{"compound": "gaseous Si(CH2Ph)Cl3", "system": "name: (benzyl)trichlorosilane", "method": "ωB97X-D3(BJ)", "zero-point energy correction [eV]": 3.433}